First-principles data

DFT-PBEsol run on tetragonal KAlSiO4 (I-4), biaxial ε∥ = -0.5%, (001) plane finished: hole effective mass (harmonic mean over directions) = 2.529 m_e, optical transition energy (median) = 12.36 eV, E(ε) − E(0) = 0.315 meV per atom, average in-plane stress (σxx + σyy)/2 (tensile > 0) = -0.475 GPa
DFT-r2SCAN run on TaMoSi (Pnma) finished: heat of formation = -0.48 eV atom⁻¹
WC run on HfWSi2C4 (P3m1), P3m1 order with 20% unlike pairs finished: DOS within ~0.4 eV of EF = 0.361 states/eV per atom
DFT-HSE06 run on tetragonal Hf2OsIn (P4/mmm), in the Hf2FeIn lattice (remark: doubtful) finished: average Fermi velocity = 3.901 10⁵ m/s